Cu3Pd2Ba [No. 191], substitutional Ag impurity at the Pd site (AgPd), site fraction 1/12
functional: PBEsol
substitutional energy: 0.48 eV

PdBaN [No. 131], substitutional Cl impurity at the N site (ClN), site fraction 1/8
functional: SevenNet-l3i5 (machine-learned potential)
remark: doubtful
substitutional energy: -1.17 eV

wurtzite BN, substitutional As impurity at the B site (AsB), site fraction 1/36
functional: r2SCAN+SOC
substitutional energy: 12.61 eV

D022 Al3Ta [No. 139], substitutional Au impurity at the Ta site (AuTa), site fraction 1/9
functional: PBEsol
substitutional energy: 1.36 eV

TaMoN [P4/nmm], Sc substituting for Ta, 1 in 8
functional: PBEsol
substitutional energy: -1.60 eV

TiSe2 [No. 12], substitutional Ta impurity at the Ti site (TaTi), site fraction 1/12
functional: optPBE-vdW
remark: doubtful: it includes the strain energy of another functional's geometry
substitutional energy: 0.97 eV

MnFe3Si4 [R3], Co substituting for Fe, 1 in 12
functional: PBEsol
substitutional energy: -0.06 eV

GaAuPt6 [No. 123], substitutional Ag impurity at the Au site (AgAu), site fraction 1/4
functional: PBEsol
substitutional energy: -0.10 eV

Cr2Ti2HfN5 [No. 160], substitutional Mo impurity at the Ti site (MoTi) (site 1 of 2), site fraction 1/8
functional: PET-OMat-S (machine-learned potential)
substitutional energy: 2.92 eV

ordered Cd0.375Zn0.625Te [No. 25], substitutional I impurity at the Te site (ITe) (site 5 of 6), site fraction 1/16
functional: PBEsol
remark: doubtful
substitutional energy: 0.59 eV

PtSi2 [No. 58], substitutional Bi impurity at the Si site (BiSi), site fraction 1/16
functional: PBEsol
substitutional energy: 1.12 eV

Zr3N2S [No. 194], substitutional Se impurity at the S site (SeS), site fraction 1/6
functional: r2SCAN
substitutional energy: 0.97 eV

SnCa2O4 [No. 55], substitutional Mn impurity at the Ca site (MnCa), site fraction 1/8
functional: HSE06
substitutional energy: 2.66 eV

CuZrGe [No. 62], substitutional Ti impurity at the Zr site (TiZr), site fraction 1/8
functional: MACE-MPA-0 (machine-learned potential)
substitutional energy: 0.57 eV

BiGaPt2Zr2 [No. 122], substitutional Tl impurity at the Ga site (TlGa), site fraction 1/4
functional: HSE06
substitutional energy: 1.02 eV

InSiTe3, substitutional Ga impurity at the In site (GaIn) in a sheet, site fraction 1/6
functional: PET-OMat-S (machine-learned potential)
substitutional energy: 0.41 eV